First-principles data

r2SCAN+rVV10 predicts that a bilayer of GaSe-type GaInTe2 (Te-Ga-In-Te from the bottom) with its upper layer shifted 5/12 of the cell's long diagonal from AbbA AccA stacking (sites lettered from the bottom, anions in capitals, AbbA BaaB is at 1/3) (remark: not checked against measurements) has an energy relative to AbbA BaaB stacking of 10.75 meV per unit cell, an interlayer spacing between the facing atomic planes of 3.562 Å and an electrostatic potential step (vacuum above minus below) of -232.6 mV.